DFT results

At the HSE06+D3(BJ) level, ScClI2 (Cm) shows an average volume per atom of 39 Å^3/atom.
At the r²SCAN+SOC level, Ga2Au2ScCa (P-3m1) (P = 4 GPa) shows an average volume per atom of 19 Å^3/atom.
According to DFT-PBEsol, Mg2SrPAs (I4mm) has an average volume per atom of 23 Å^3/atom.
According to SevenNet-0 (machine-learned potential), WInN3 (R3c) has an average volume per atom of 12 Å^3/atom.
According to WC, W2IrNi (P4/mmm) has an average volume per atom of 14 Å^3/atom.
According to DFT (r2SCAN), SnPb3S4 (R-3m) has an average volume per atom of 26 Å^3/atom.
According to DFT-PBEsol, Al2PSb (R3m) (-1.2% equibiaxial strain in (0001)) has an average volume per atom of 24 Å^3/atom.
At the DFT (LDA) level, Sn2Ge2STe3 (R3m) (+1.5% equibiaxial strain in (0001)) shows an average volume per atom of 27 Å^3/atom.
According to DFT (LDA), GaAlSSe2 (Cc) has an average volume per atom of 23 Å^3/atom.
At the DFT (r2SCAN) level, Cu2CaSiS4 (I-42m) shows an average volume per atom of 20 Å^3/atom.
According to DFT-PBEsol, Al2GaInAsPSb2 (P1) has an average volume per atom of 26 Å^3/atom.
At the DFT (r2SCAN) level, Y3LiNiCuAl3 (P-6) shows an average volume per atom of 20 Å^3/atom.